Relaxed structures from a DFT study of the reaction N-H* + Ti(NMe2)4 → N-Ti(NMe2)3* + HNMe2 (first ligand exchange) on GaN(10-10), with one NH2 on each top Ga and one H on each top N

They can include metastable forms, forms that only their symmetry keeps from distorting, and reference structures, such as a clean host or a free molecule. Many lattices were held, and may come from another functional. Learned potentials proposed many of the starting structures, and made any amorphous part.

A slab (8 C, 48 Ga, 60 H, 64 N and 1 Ti atoms), relaxed in r2SCAN+rVV10 with the first 72 atoms held:
181
Lattice="10.8451 0 0 -4.9375 9.0948 0 0 0 32.5" pbc="T T F"
H 2.153 0.94 6
H 4.947 2.454 6.001
H 7.739 3.969 6
H -0.313 5.485 6.001
H 2.476 7.002 6
H 5.27 8.517 6.001
H 4.32 0.944 6.148
H 7.113 2.458 6.148
H -0.94 3.975 6.149
H 1.854 5.49 6.149
H 4.644 7.007 6.148
H -3.407 8.523 6.148
N 1.445 0.383 6.471
N 4.237 1.899 6.471
N 7.03 3.414 6.471
N -1.023 4.93 6.472
N 1.769 6.446 6.472
N 4.561 7.962 6.471
H 8.385 1.216 7.479
H 0.332 2.733 7.479
H 3.125 4.248 7.479
H 5.918 5.764 7.479
H -2.136 7.279 7.479
H 0.656 8.796 7.479
Ga 1.394 0.711 8.309
Ga 4.186 2.227 8.309
Ga 6.978 3.742 8.309
Ga -1.074 5.258 8.31
Ga 1.718 6.775 8.31
Ga 4.51 8.29 8.309
N 8.537 0.934 8.448
N 0.484 2.45 8.448
N 3.276 3.966 8.448
N 6.068 5.481 8.448
N -1.985 6.997 8.448
N 0.807 8.513 8.448
Ga 6.809 0.778 9.312
N 3.084 0.95 9.274
Ga -1.244 2.294 9.312
N 5.876 2.466 9.274
Ga 1.548 3.81 9.312
N 8.668 3.982 9.274
Ga 4.341 5.326 9.312
N 0.615 5.498 9.275
Ga -3.712 6.842 9.312
N 3.407 7.013 9.274
Ga -0.92 8.357 9.312
N 6.199 8.529 9.274
N 7.122 0.198 11.128
Ga 2.79 1.514 11.105
N -0.93 1.714 11.127
Ga 5.582 3.03 11.106
N 1.862 3.23 11.127
Ga 8.374 4.546 11.106
N 4.654 4.746 11.127
Ga 0.321 6.062 11.106
N -3.399 6.261 11.127
Ga 3.113 7.577 11.106
N -0.607 7.777 11.128
Ga 5.905 9.093 11.105
Ga 5.421 0.001 12.048
N 1.697 0.198 12.031
Ga 8.213 1.517 12.047
N 4.49 1.714 12.031
Ga 0.16 3.033 12.048
N 7.282 3.229 12.032
Ga 2.952 4.549 12.048
N -0.771 4.745 12.031
Ga 5.744 6.064 12.048
N 2.021 6.261 12.031
Ga -2.309 7.58 12.048
N 4.813 7.777 12.031
Ga 1.396 0.759 13.867
N 8.517 0.955 13.879
Ga 4.186 2.277 13.868
N 0.464 2.472 13.88
Ga 6.979 3.789 13.868
N 3.256 3.988 13.88
Ga -1.074 5.306 13.867
N 6.048 5.502 13.881
Ga 1.717 6.824 13.866
N -2.007 7.018 13.881
Ga 4.512 8.337 13.867
N 0.783 8.535 13.88
Ga 6.816 0.756 14.804
N 3.095 0.959 14.796
Ga 9.608 2.273 14.806
N 5.888 2.474 14.797
Ga 1.556 3.789 14.806
N -2.165 3.989 14.797
Ga 4.35 5.303 14.81
N 0.626 5.505 14.793
Ga 7.14 6.818 14.81
N 3.419 7.019 14.791
Ga -0.917 8.336 14.809
N -4.632 8.536 14.794
Ga -0.008 0.018 16.615
N 7.108 0.196 16.633
Ga 2.782 1.537 16.618
N 9.906 1.714 16.636
Ga 5.578 3.052 16.621
N 1.853 3.233 16.638
Ga -2.478 4.564 16.62
N 4.644 4.744 16.644
Ga 0.313 6.088 16.614
N 7.435 6.259 16.644
Ga 3.105 7.596 16.611
N -0.624 7.778 16.641
N 1.715 0.18 17.506
N 4.507 1.696 17.503
N 7.305 3.202 17.511
N -0.754 4.73 17.501
N 2.04 6.239 17.498
N 4.832 7.753 17.495
Ga 8.223 1.471 17.604
Ga 0.166 3.002 17.595
Ga 2.959 4.512 17.613
Ga 5.75 6.028 17.611
Ga -2.307 7.544 17.613
Ga 0.485 9.064 17.603
H 1.529 0.556 18.444
H 4.33 2.065 18.445
H 7.123 3.583 18.448
H -0.927 5.094 18.445
H 1.846 6.627 18.43
H 4.644 8.138 18.429
N 8.541 0.739 19.315
N 0.475 2.368 19.348
N 0.782 8.371 19.331
N 3.276 3.854 19.36
N 6.066 5.367 19.356
N -2.004 6.902 19.369
H 7.826 0.039 19.519
H -0.259 1.712 19.612
H 2.563 3.164 19.602
H 5.334 4.706 19.62
H -2.7 6.194 19.606
H 0.025 7.741 19.599
H 8.483 1.395 20.095
H 0.459 3.101 20.052
H 3.23 4.569 20.08
H 6.08 6.083 20.078
H -2.078 7.619 20.086
H 0.887 9.053 20.076
H 6.486 2.604 20.614
H 8.749 3.679 20.74
H 2.439 6.811 20.686
H 5.468 8.853 20.76
H 4.109 7.186 21.145
H 1.111 0.419 21.286
C 3.109 6.992 21.542
C -4.668 8.875 21.598
C 6.605 2.391 21.691
H 6.571 7.854 21.75
C 8.786 3.378 21.803
H 6.01 1.501 21.923
N 7.994 2.194 22.056
H -1.014 3.203 22.074
H 3.159 6.062 22.137
H 0.575 7.691 22.071
H 6.161 3.244 22.229
N 2.636 8.105 22.337
H 8.419 4.241 22.383
N 10.485 0.289 22.8
Ti 8.588 0.556 22.884
C 1.316 7.843 22.874
H 1.306 6.933 23.496
H 0.974 8.675 23.498
H 1.408 1.093 23.632
C 0.589 0.401 23.886
H -3.884 8.523 24.119
N 8.162 0.87 24.712
H 7.594 2.878 24.67
H 0.098 0.772 24.788
H 3.692 7.943 25.062
C 7.668 2.05 25.378
C 3.335 8.828 25.602
H 6.672 1.88 25.819
H 2.364 8.573 26.057
H 8.335 2.358 26.2
H 4.041 9.024 26.425

A slab (6 C, 48 Ga, 53 H, 63 N and 1 Ti atoms), relaxed in r2SCAN+rVV10 with the first 72 atoms held:
171
Lattice="10.8451 0 0 -4.9375 9.0948 0 0 0 32.5" pbc="T T F"
H 2.153 0.94 6
H 4.947 2.454 6.001
H 7.739 3.969 6
H -0.313 5.485 6.001
H 2.476 7.003 6
H 5.271 8.517 6.001
H 4.32 0.944 6.148
H 7.113 2.458 6.148
H -0.94 3.975 6.149
H 1.854 5.49 6.149
H 4.644 7.007 6.148
H -3.407 8.523 6.148
N 1.445 0.383 6.471
N 4.237 1.899 6.471
N 7.03 3.414 6.471
N -1.023 4.93 6.472
N 1.769 6.446 6.472
N 4.561 7.962 6.471
H 8.385 1.216 7.479
H 0.332 2.733 7.479
H 3.125 4.248 7.479
H 5.918 5.764 7.479
H -2.135 7.279 7.479
H 0.656 8.796 7.479
Ga 1.394 0.711 8.309
Ga 4.186 2.227 8.309
Ga 6.979 3.743 8.309
Ga -1.074 5.258 8.309
Ga 1.718 6.775 8.31
Ga 4.51 8.29 8.309
N 8.537 0.934 8.448
N 0.484 2.45 8.448
N 3.276 3.966 8.448
N 6.068 5.481 8.448
N -1.985 6.997 8.448
N 0.807 8.513 8.448
Ga 6.809 0.778 9.312
N 3.084 0.95 9.274
Ga -1.244 2.294 9.312
N 5.876 2.466 9.274
Ga 1.548 3.81 9.312
N 8.668 3.982 9.274
Ga 4.341 5.326 9.312
N 0.615 5.498 9.275
Ga -3.712 6.841 9.312
N 3.407 7.013 9.274
Ga -0.92 8.357 9.312
N 6.199 8.529 9.274
N 7.122 0.198 11.128
Ga 2.79 1.514 11.105
N -0.93 1.714 11.127
Ga 5.582 3.03 11.106
N 1.862 3.23 11.127
Ga 8.374 4.546 11.106
N 4.654 4.745 11.127
Ga 0.321 6.062 11.106
N -3.399 6.261 11.127
Ga 3.113 7.577 11.106
N -0.607 7.777 11.128
Ga 5.905 9.093 11.105
Ga 5.421 0.001 12.048
N 1.697 0.198 12.031
Ga 8.213 1.517 12.048
N 4.489 1.714 12.031
Ga 0.16 3.033 12.048
N 7.282 3.229 12.032
Ga 2.952 4.549 12.048
N -0.771 4.745 12.032
Ga 5.745 6.064 12.048
N 2.021 6.261 12.031
Ga -2.309 7.58 12.048
N 4.813 7.777 12.031
Ga 1.397 0.758 13.866
N 8.514 0.954 13.879
Ga 4.19 2.277 13.867
N 0.464 2.472 13.879
Ga 6.978 3.79 13.868
N 3.26 3.99 13.877
Ga -1.074 5.307 13.868
N 6.048 5.502 13.88
Ga 1.718 6.825 13.868
N -2.006 7.019 13.883
Ga 4.509 8.336 13.866
N 0.783 8.534 13.885
Ga 6.816 0.756 14.811
N 3.1 0.954 14.788
Ga 9.605 2.274 14.799
N 5.89 2.473 14.798
Ga 1.56 3.793 14.796
N -2.165 3.99 14.797
Ga 4.351 5.305 14.815
N 0.624 5.507 14.8
Ga 7.136 6.818 14.806
N 3.418 7.019 14.794
Ga -0.915 8.332 14.815
N -4.633 8.535 14.787
Ga 10.828 0.016 16.607
N 7.11 0.191 16.641
Ga 2.789 1.543 16.602
N 9.899 1.713 16.629
Ga 5.577 3.056 16.622
N 1.861 3.238 16.622
Ga 8.358 4.561 16.618
N 4.65 4.75 16.642
Ga 0.324 6.085 16.623
N 7.439 6.258 16.638
Ga 3.115 7.593 16.62
N -0.623 7.771 16.663
N 1.71 0.192 17.477
N 4.508 1.692 17.496
N 7.306 3.199 17.512
N -0.753 4.72 17.498
N 2.044 6.235 17.511
N 4.841 7.748 17.49
Ga 8.222 1.47 17.613
Ga 0.18 2.988 17.568
Ga 2.971 4.508 17.612
Ga 5.766 6.023 17.645
Ga -2.333 7.559 17.591
Ga 0.49 9.067 17.611
H 1.534 0.579 18.413
H 4.319 2.08 18.431
H 7.101 3.593 18.44
H 1.863 6.615 18.448
H 4.672 8.123 18.432
H -0.917 4.985 18.469
N 8.568 0.722 19.313
N 0.516 2.349 19.308
N 3.289 3.795 19.328
N 6.02 5.423 19.391
N 0.81 8.416 19.364
N -2.342 7.12 19.453
H 2.959 9.079 19.525
H -0.211 1.695 19.595
H 2.562 3.131 19.591
H 5.338 4.686 19.584
H -1.649 6.427 19.726
H 0.012 7.885 19.702
H 5.893 0.058 20.049
H 0.562 3.06 20.031
H -2.137 7.938 20.024
H 8.54 1.359 20.1
H 3.365 4.471 20.081
H -4.258 8.821 20.134
H -1.671 3.4 20.172
H 7.517 3.22 20.795
Ti 6.921 5.948 21.03
C 8.528 3.557 21.053
C -4.133 8.963 21.21
H -0.263 5.326 21.29
H 1.634 0.582 21.367
N -2.345 4.932 21.476
H 4.158 6.23 21.495
H -0.114 0.367 21.568
H 8.907 2.889 21.849
N -3.922 7.7 21.863
C -1.093 5.381 22.026
H 3.637 4.692 22.23
N 5.726 5.059 22.267
C 4.358 5.526 22.311
H -1.171 6.421 22.355
H -0.779 4.772 22.89
H 5.368 3.249 23.297
H 7.048 3.842 23.335
H 4.134 6.045 23.259
C -3.948 7.832 23.303
C 6.002 4.152 23.351
H 5.924 8.202 23.669
H -3.182 8.546 23.65
H 7.094 6.872 23.786
H 5.802 4.616 24.333

A slab (6 C, 48 Ga, 53 H, 63 N and 1 Ti atoms), relaxed in r2SCAN+rVV10 with the first 72 atoms held:
171
Lattice="10.8451 0 0 -4.9375 9.0948 0 0 0 32.5" pbc="T T F"
H 2.153 0.94 6
H 4.947 2.454 6.001
H 7.739 3.969 6
H -0.313 5.485 6.001
H 2.476 7.003 6
H 5.271 8.517 6.001
H 4.32 0.944 6.148
H 7.113 2.458 6.148
H -0.94 3.975 6.149
H 1.854 5.49 6.149
H 4.644 7.007 6.148
H -3.407 8.523 6.148
N 1.445 0.383 6.471
N 4.237 1.899 6.471
N 7.03 3.414 6.471
N -1.023 4.93 6.472
N 1.769 6.446 6.472
N 4.561 7.962 6.471
H 8.385 1.216 7.479
H 0.332 2.733 7.479
H 3.125 4.248 7.479
H 5.918 5.764 7.479
H -2.135 7.279 7.479
H 0.656 8.796 7.479
Ga 1.394 0.711 8.309
Ga 4.186 2.227 8.309
Ga 6.979 3.743 8.309
Ga -1.074 5.258 8.309
Ga 1.718 6.775 8.31
Ga 4.51 8.29 8.309
N 8.537 0.934 8.448
N 0.484 2.45 8.448
N 3.276 3.966 8.448
N 6.068 5.481 8.448
N -1.985 6.997 8.448
N 0.807 8.513 8.448
Ga 6.809 0.778 9.312
N 3.084 0.95 9.274
Ga -1.244 2.294 9.312
N 5.876 2.466 9.274
Ga 1.548 3.81 9.312
N 8.668 3.982 9.274
Ga 4.341 5.326 9.312
N 0.615 5.498 9.275
Ga -3.712 6.841 9.312
N 3.407 7.013 9.274
Ga -0.92 8.357 9.312
N 6.199 8.529 9.274
N 7.122 0.198 11.128
Ga 2.79 1.514 11.105
N -0.93 1.714 11.127
Ga 5.582 3.03 11.106
N 1.862 3.23 11.127
Ga 8.374 4.546 11.106
N 4.654 4.745 11.127
Ga 0.321 6.062 11.106
N -3.399 6.261 11.127
Ga 3.113 7.577 11.106
N -0.607 7.777 11.128
Ga 5.905 9.093 11.105
Ga 5.421 0.001 12.048
N 1.697 0.198 12.031
Ga 8.213 1.517 12.048
N 4.489 1.714 12.031
Ga 0.16 3.033 12.048
N 7.282 3.229 12.032
Ga 2.952 4.549 12.048
N -0.771 4.745 12.032
Ga 5.745 6.064 12.048
N 2.021 6.261 12.031
Ga -2.309 7.58 12.048
N 4.813 7.777 12.031
Ga 1.396 0.763 13.867
N 8.513 0.956 13.882
Ga 4.186 2.277 13.872
N 0.464 2.474 13.882
Ga 6.974 3.788 13.867
N 3.259 3.992 13.884
Ga -1.073 5.305 13.865
N 6.044 5.502 13.877
Ga 1.719 6.826 13.865
N -2.001 7.02 13.876
Ga 4.505 8.337 13.867
N 0.788 8.539 13.882
Ga 6.814 0.761 14.816
N 3.092 0.958 14.803
Ga 9.608 2.271 14.804
N 5.884 2.476 14.804
Ga 1.562 3.788 14.811
N 8.679 3.984 14.788
Ga 4.351 5.309 14.821
N 0.629 5.504 14.787
Ga 7.136 6.825 14.786
N 3.415 7.022 14.799
Ga -0.913 8.341 14.803
N -4.635 8.539 14.788
Ga 10.831 0.012 16.61
N 7.112 0.207 16.648
Ga 2.788 1.534 16.633
N 9.908 1.71 16.64
Ga 5.567 3.052 16.631
N 1.865 3.229 16.644
Ga 8.356 4.565 16.601
Ga 0.324 6.094 16.601
N 7.439 6.262 16.607
Ga 3.103 7.604 16.623
N -0.609 7.788 16.639
N 4.657 4.756 16.655
N 1.71 0.165 17.504
N 4.503 1.689 17.521
N 7.298 3.212 17.506
N -0.748 4.721 17.461
N 2.036 6.237 17.5
N 4.825 7.762 17.484
Ga 8.231 1.486 17.618
Ga 0.177 3.001 17.585
Ga 2.978 4.512 17.627
Ga 5.772 6.047 17.622
Ga -2.305 7.537 17.554
Ga 0.501 9.071 17.626
H 4.298 2.097 18.447
H 7.121 3.585 18.446
H -0.871 5.037 18.423
H 1.81 6.561 18.447
H 4.628 8.104 18.433
H 1.53 0.393 18.486
N 3.32 3.831 19.347
H -2.24 5.901 19.346
N 8.514 0.827 19.365
N 0.454 2.687 19.42
N 6.194 5.688 19.401
N -2.152 6.915 19.362
N 0.787 8.393 19.372
H 1.77 8.482 19.628
H 9.396 1.155 19.75
H 0.563 1.721 19.719
H 2.432 3.465 19.704
H -1.226 7.126 19.739
H 5.565 4.988 19.793
H 7.8 1.124 20.024
H -0.259 3.093 20.019
H 3.622 4.538 20.011
H 3.102 0.058 20.058
H 0.275 8.893 20.096
H 3.949 6.856 20.359
C 2.521 0.378 20.925
H 2.408 1.469 20.854
Ti 6.924 6.793 20.856
N -3.71 8.805 20.979
C 3.968 6.826 21.453
H 8.459 3.686 21.617
H 3.14 0.195 21.825
H 0.441 1.482 21.849
H -0.653 5.549 21.765
H 3.295 6.018 21.794
H 3.522 7.771 21.813
H 10.223 0.061 21.943
N 5.314 6.64 21.942
C 0.417 0.389 21.989
H 6.77 4.12 21.976
N -2.755 5.747 21.966
C 7.81 4.353 22.218
H -1.232 7.178 22.168
C -1.412 6.113 22.34
H 0.782 0.207 23.016
H 7.979 4.092 23.276
H -1.219 5.911 23.405
C 5.314 6.559 23.387
H 4.673 5.733 23.74
H 6.326 6.397 23.761
H 4.922 7.482 23.848

A slab (6 C, 48 Ga, 53 H, 63 N and 1 Ti atoms), relaxed in r2SCAN+rVV10 with the first 72 atoms held:
171
Lattice="10.8451 0 0 -4.9375 9.0948 0 0 0 32.5" pbc="T T F"
H 2.153 0.94 6
H 4.947 2.454 6.001
H 7.739 3.969 6
H -0.313 5.485 6.001
H 2.476 7.003 6
H 5.271 8.517 6.001
H 4.32 0.944 6.148
H 7.113 2.458 6.148
H -0.94 3.975 6.149
H 1.854 5.49 6.149
H 4.644 7.007 6.148
H -3.407 8.523 6.148
N 1.445 0.383 6.471
N 4.237 1.899 6.471
N 7.03 3.414 6.471
N -1.023 4.93 6.472
N 1.769 6.446 6.472
N 4.561 7.962 6.471
H 8.385 1.216 7.479
H 0.332 2.733 7.479
H 3.125 4.248 7.479
H 5.918 5.764 7.479
H -2.135 7.279 7.479
H 0.656 8.796 7.479
Ga 1.394 0.711 8.309
Ga 4.186 2.227 8.309
Ga 6.979 3.743 8.309
Ga -1.074 5.258 8.309
Ga 1.718 6.775 8.31
Ga 4.51 8.29 8.309
N 8.537 0.934 8.448
N 0.484 2.45 8.448
N 3.276 3.966 8.448
N 6.068 5.481 8.448
N -1.985 6.997 8.448
N 0.807 8.513 8.448
Ga 6.809 0.778 9.312
N 3.084 0.95 9.274
Ga -1.244 2.294 9.312
N 5.876 2.466 9.274
Ga 1.548 3.81 9.312
N 8.668 3.982 9.274
Ga 4.341 5.326 9.312
N 0.615 5.498 9.275
Ga -3.712 6.841 9.312
N 3.407 7.013 9.274
Ga -0.92 8.357 9.312
N 6.199 8.529 9.274
N 7.122 0.198 11.128
Ga 2.79 1.514 11.105
N -0.93 1.714 11.127
Ga 5.582 3.03 11.106
N 1.862 3.23 11.127
Ga 8.374 4.546 11.106
N 4.654 4.745 11.127
Ga 0.321 6.062 11.106
N -3.399 6.261 11.127
Ga 3.113 7.577 11.106
N -0.607 7.777 11.128
Ga 5.905 9.093 11.105
Ga 5.421 0.001 12.048
N 1.697 0.198 12.031
Ga 8.213 1.517 12.048
N 4.489 1.714 12.031
Ga 0.16 3.033 12.048
N 7.282 3.229 12.032
Ga 2.952 4.549 12.048
N -0.771 4.745 12.032
Ga 5.745 6.064 12.048
N 2.021 6.261 12.031
Ga -2.309 7.58 12.048
N 4.813 7.777 12.031
Ga 1.395 0.759 13.866
N 8.516 0.955 13.883
Ga 4.19 2.278 13.866
N 0.463 2.473 13.883
Ga 6.978 3.787 13.869
N 3.261 3.991 13.877
Ga -1.075 5.305 13.869
N 6.05 5.502 13.878
Ga 1.717 6.823 13.868
N -2.006 7.018 13.878
Ga 4.507 8.335 13.867
N 0.785 8.534 13.881
Ga 6.815 0.754 14.811
N 3.098 0.956 14.785
Ga 9.607 2.272 14.809
N 5.889 2.471 14.798
Ga 1.562 3.795 14.797
N 8.679 3.986 14.8
Ga 4.354 5.305 14.813
N 0.623 5.505 14.797
Ga 7.139 6.819 14.803
N 3.417 7.018 14.793
Ga -0.915 8.334 14.806
N 6.209 8.535 14.791
Ga 10.831 0.011 16.611
N 7.114 0.194 16.639
Ga 2.792 1.542 16.6
Ga 5.575 3.046 16.625
N 1.871 3.239 16.624
Ga 8.355 4.56 16.622
N 4.661 4.747 16.639
Ga 0.32 6.091 16.62
N -3.399 6.263 16.633
Ga 3.106 7.591 16.618
N -0.623 7.778 16.644
N 9.909 1.711 16.65
N 1.708 0.194 17.477
N 4.507 1.677 17.502
N 7.301 3.19 17.516
N -0.759 4.727 17.494
N 2.043 6.228 17.502
N 4.836 7.742 17.488
Ga 8.229 1.469 17.615
Ga 0.19 3.003 17.569
Ga 2.981 4.514 17.61
Ga 5.78 6.018 17.636
Ga -2.318 7.562 17.584
Ga 0.501 9.049 17.621
H 1.541 0.583 18.412
H 4.337 2.071 18.436
H 7.104 3.591 18.444
H 1.809 6.602 18.433
H 4.614 8.032 18.444
H -0.924 4.994 18.467
N 0.595 2.48 19.34
N 3.372 3.844 19.33
N 0.846 8.317 19.324
N 8.462 0.743 19.352
N 6.087 5.472 19.388
N -2.255 7.173 19.458
H 2.702 3.14 19.631
H 5.404 4.747 19.621
H 9.422 0.642 19.665
H -1.381 6.705 19.695
H 1.749 8.649 19.666
H -0.207 2.062 19.8
H 0.817 3.29 19.916
H -2.188 8.056 19.963
H 0.155 8.52 20.038
H 7.995 1.268 20.084
H -1.721 3.413 20.083
H 3.418 4.541 20.067
H -4.256 8.863 20.078
H 7.547 3.257 20.884
C 8.584 3.584 21.028
Ti 7.054 6.005 20.99
H -0.178 5.37 21.078
C -4.129 9.016 21.156
H 1.602 0.679 21.289
N -2.235 4.961 21.442
H -0.124 0.388 21.53
H 4.279 6.266 21.479
H 9.04 2.915 21.782
N -3.854 7.772 21.814
C -0.941 5.405 21.884
H 3.786 4.731 22.238
H -0.99 6.439 22.238
N 5.87 5.126 22.253
C 4.497 5.575 22.302
H -0.552 4.783 22.708
H 4.272 6.103 23.244
H 5.538 3.328 23.315
H 7.21 3.945 23.338
C -3.876 7.918 23.253
C 6.16 4.239 23.351
H 5.982 8.242 23.625
H -3.143 8.672 23.588
H -3.628 6.972 23.742
H 5.956 4.717 24.326

A slab (6 C, 48 Ga, 53 H, 63 N and 1 Ti atoms), relaxed in r2SCAN+rVV10 with the first 72 atoms held:
171
Lattice="10.8451 0 0 -4.9375 9.0948 0 0 0 32.5" pbc="T T F"
H 2.153 0.94 6
H 4.947 2.454 6.001
H 7.739 3.969 6
H -0.313 5.485 6.001
H 2.476 7.002 6
H 5.27 8.517 6.001
H 4.32 0.944 6.148
H 7.113 2.458 6.148
H -0.94 3.975 6.149
H 1.854 5.49 6.149
H 4.644 7.007 6.148
H -3.407 8.523 6.148
N 1.445 0.383 6.471
N 4.237 1.899 6.471
N 7.03 3.414 6.471
N -1.023 4.93 6.472
N 1.769 6.446 6.472
N 4.561 7.962 6.471
H 8.385 1.216 7.479
H 0.332 2.733 7.479
H 3.125 4.248 7.479
H 5.918 5.764 7.479
H -2.136 7.279 7.479
H 0.656 8.796 7.479
Ga 1.394 0.711 8.309
Ga 4.186 2.227 8.309
Ga 6.978 3.742 8.309
Ga -1.074 5.258 8.31
Ga 1.718 6.775 8.31
Ga 4.51 8.29 8.309
N 8.537 0.934 8.448
N 0.484 2.45 8.448
N 3.276 3.966 8.448
N 6.068 5.481 8.448
N -1.985 6.997 8.448
N 0.807 8.513 8.448
Ga 6.809 0.778 9.312
N 3.084 0.95 9.274
Ga -1.244 2.294 9.312
N 5.876 2.466 9.274
Ga 1.548 3.81 9.312
N 8.668 3.982 9.274
Ga 4.341 5.326 9.312
N 0.615 5.498 9.275
Ga -3.712 6.842 9.312
N 3.407 7.013 9.274
Ga -0.92 8.357 9.312
N 6.199 8.529 9.274
N 7.122 0.198 11.128
Ga 2.79 1.514 11.105
N -0.93 1.714 11.127
Ga 5.582 3.03 11.106
N 1.862 3.23 11.127
Ga 8.374 4.546 11.106
N 4.654 4.746 11.127
Ga 0.321 6.062 11.106
N -3.399 6.261 11.127
Ga 3.113 7.577 11.106
N -0.607 7.777 11.128
Ga 5.905 9.093 11.105
Ga 5.421 0.001 12.048
N 1.697 0.198 12.031
Ga 8.213 1.517 12.047
N 4.49 1.714 12.031
Ga 0.16 3.033 12.048
N 7.282 3.229 12.032
Ga 2.952 4.549 12.048
N -0.771 4.745 12.031
Ga 5.744 6.064 12.048
N 2.021 6.261 12.031
Ga -2.309 7.58 12.048
N 4.813 7.777 12.031
Ga 1.396 0.759 13.867
N 8.515 0.956 13.882
Ga 4.187 2.277 13.868
N 0.46 2.47 13.883
Ga 6.98 3.788 13.869
N 3.255 3.988 13.878
Ga -1.074 5.305 13.866
N 6.048 5.502 13.88
Ga 1.717 6.825 13.866
N -2.006 7.018 13.88
Ga 4.51 8.338 13.866
N 0.786 8.537 13.882
Ga 6.816 0.759 14.813
N 3.096 0.959 14.795
Ga 9.605 2.27 14.815
N 5.886 2.474 14.798
Ga 1.555 3.788 14.803
N -2.164 3.988 14.797
Ga 4.348 5.302 14.805
N 0.626 5.504 14.79
Ga 7.139 6.82 14.806
N 3.42 7.02 14.79
Ga -0.915 8.336 14.807
N -4.634 8.536 14.794
Ga -0.006 0.02 16.615
N 7.111 0.206 16.645
Ga 2.785 1.536 16.618
Ga 5.578 3.049 16.623
N 1.855 3.23 16.634
Ga -2.475 4.566 16.618
N 4.641 4.741 16.637
Ga 0.312 6.087 16.61
N 7.436 6.26 16.638
Ga 3.103 7.605 16.608
N -0.624 7.778 16.637
N 9.901 1.712 16.653
N 1.715 0.18 17.5
N 4.51 1.689 17.513
N 7.304 3.21 17.505
N -0.749 4.725 17.501
N 2.038 6.245 17.485
N 4.832 7.754 17.495
Ga 8.222 1.488 17.631
Ga 0.175 2.997 17.604
Ga 2.948 4.524 17.599
Ga 5.751 6.023 17.597
Ga -2.308 7.55 17.602
Ga 0.491 9.048 17.618
H 1.523 0.565 18.434
H 7.112 3.604 18.436
H -0.923 5.092 18.444
H 1.838 6.635 18.417
H 4.648 8.123 18.434
H 4.338 2.05 18.457
N 0.502 2.312 19.334
N 6.049 5.322 19.327
N 0.796 8.288 19.317
H 7.742 0.001 19.376
N 8.364 0.827 19.4
N 3.247 3.933 19.371
N -2.012 6.911 19.358
H -0.302 1.758 19.632
H 2.606 3.177 19.612
H 5.257 4.733 19.594
H -2.697 6.198 19.601
H 0.039 7.649 19.564
H 0.578 3.042 20.037
H 3.099 4.658 20.068
H 6.145 6.023 20.055
H -2.072 7.625 20.079
H 0.926 8.928 20.101
H 5.996 2.648 20.3
H 4.453 7.432 20.6
H 4.586 1.687 20.767
H 7.791 3.971 20.797
H -1.414 4.628 20.893
C 5.508 2.16 21.15
Ti 8.256 1.132 21.282
C -2.168 4.036 21.439
C 4.605 7.497 21.68
N 6.382 1.189 21.77
N 9.188 2.729 21.787
H 5.191 2.956 21.845
H 5.685 7.39 21.883
H 0.296 3.45 22.143
H 4.103 6.633 22.146
N 4.093 8.746 22.182
H -2.451 4.62 22.332
H -0.108 8.984 22.374
C -0.477 2.818 22.614
C 5.698 0.43 22.791
H -0.038 1.831 22.781
H 1.427 8.784 23.237
H 5.314 1.077 23.597
H -0.696 3.273 23.595
C 4.182 8.858 23.622
H 8.705 0.72 23.964
H 5.226 8.805 23.971
H 3.623 8.054 24.127
